Simulation summary

| compound | case | theory | remark | result |
|---|---|---|---|---|
| HF-induced splitting of TaO(OH)<sub>2</sub>-OTaO(OH)<sub>2</sub> (Ta<sub>2</sub>O<sub>5</sub> model cluster) at its Ta–O bond under aqueous conditions | no further explicit waters, etchant at 1 mol/L, a path on which the metal first binds the new group | PBE0-D3(BJ)/SMD//B3LYP-D4 | this method missed its lab check; the metal has fewer neighbors than in many solids, so may react far more easily than its film; the metal may hold too few waters; ωB97M-V's barriers on metals are below measured ones; forms with a further bridge, which can be much lower, were left out | Gibbs energy barrier at 25 °C (largest rise from the reactants or any minimum reached first) 63.2 kJ/mol; log10 of the Eyring rate per bond in s⁻¹ (25 °C, 1 mol/L of etchant) 1.7 |
| GaEt3 adsorbed on fluorinated rutile SnO2(110), with 4.7 terminal F and 4.7 bridging F per nm² | coverage 0.78 per nm², intact | r2SCAN+rVV10 | the gap nearly closes, so it's sensitive to the cell and method; at best metastable, as a reacted form is lower in r2SCAN+rVV10 | shortest bond from adsorbate Ga to surface F 2.00 Å; largest change in Ga-C bond length on adsorption 0.341 Å; largest change in C-C bond length on adsorption -0.048 Å |